At the GGA-PBEsol level, the (100) surface plane of Si3GeSn2 (space group Imm2, #44) (4.1 Å thick hydrogen-passivated film) shows a slab thickness between the outermost non-H nuclei of 2.266 Å and a minimum interatomic distance excluding H atoms of 2.335 Å.